Calculated properties

r²SCAN+rVV10 gives the (100) surface of AgZn2AlTe4 (P-42m) (remark: may be polar) a surface energy of 0.59 J/m².